bond scission of adsorbed RhO(CH2CHCHCH2) that gives Rh(CH2CHCHCH2)* and O* on rhodium (211) by rev-vdW-DF2 -> breaking Rh-O bond distance at the TS 2.41 angstrom, absolute value of the transition-state imaginary frequency, frozen slab 147 cm⁻¹, net adsorbate charge at the transition state from Bader analysis -0.66 e, ZPE correction to E_a,fwd -0.01 eV